Simulation summary

formula & symmetry & theory & LiNiH$_3$–MgNiH$_3$ mixing energy (Pm$\bar{3}$m endmembers as reference) [meV atom⁻¹] \\
\hline
H$_9$Li$_2$MgNi$_3$ & P$\bar{3}$m1, no. 164 & RPA@r²SCAN & -32.24 \\